DFT results

Mg2CdHgZnTe5 (space group Cm) by GGA-PBEsol => ⟨d⟩ from the Te site to its 4 NNs 2.767 angstrom